crystal & symmetry & system & theory & remark & ⁵³Cr A-tensor principal component of smallest magnitude [MHz] & intermediate-magnitude principal value of the ⁵³Cr hyperfine tensor [MHz] & ⁵³Cr principal hyperfine coupling constant (largest in magnitude) [MHz] & core spin-polarisation contribution to the ⁵³Cr Fermi contact term [MHz] \\
\hline
monoclinic HfO2 & - & Cr on the Hf site (Cr_Hf), charge -1, spin 3/2, about C1 symmetry, nucleus: Cr with 6 O at 1.92 to 2.23 Å, part of the defect and with the most spin & hybrid DFT (HSE06) & transition-metal guests' couplings missed their lab check; the orbital term is left out, and may be large & 29.4 & 32.5 & 33.4 & 55.7 \\
diamond cubic Si & - & Al–Cr defect pair (Al_Si–Cr_i), charge +1, spin 2, about Cs symmetry, nucleus: Cr with 1 Al at 2.48 Å and 9 Si at 2.53 to 2.83 Å, part of the defect and with the most spin & hybrid DFT (HSE06) & transition-metal guests' couplings missed their lab check; the orbital term is left out, and may be large & 11.2 & 20.7 & 20.8 & 49.4 \\
monoclinic InGaZnO4 & #10 & Cr on the Ga site (Cr_Ga), Ga and Zn ordered in rows, charge +1, spin 1, about Cs symmetry, nucleus: Cr with 5 O at 1.75 to 2.09 Å, part of the defect and with the most spin & hybrid DFT (HSE06) & transition-metal guests' couplings missed their lab check; the orbital term is left out, and may be large & 2.38 & 37.4 & 39.0 & 54.9 \\
β-Si3N4 & - & Cr on the Si site (Cr_Si), charge +1, spin 1/2, about Cs symmetry, nucleus: Cr with 4 N at 1.77 to 1.79 Å, part of the defect and with the most spin & hybrid DFT (HSE06) & transition-metal guests' couplings missed their lab check; the orbital term is left out, and may be large & -24.7 & 38.9 & 42.4 & 64.7 \\